compound  symmetry  system  functional  result  expt.
cubic Zr-Ga compound ZrGa6  Fm-3m  -  r2SCAN meta-GGA  mass density 6.502 g/cm3; mean distance to the closest neighbouring atom 2.844 angstrom; a-axis length 8.044 angstrom; mean bond length between the Ga site and its 10 nearest neighbours 2.844 angstrom  -
B2 RhAl  Pm-3m  -1% biaxial strain in the (110) plane  r2SCAN meta-GGA  mass density 8.275 g/cm3; mean distance to the closest neighbouring atom 2.553 angstrom; minimum distance from Al to its nearest neighbors 2.553 angstrom; d_max from Al to its first coordination shell 2.583 angstrom; out-of-plane strain ε⊥ for the (110) orientation 0.733 %  unstrained RhAl (Pm-3m): density = 8.1 g/cm³ (X-ray)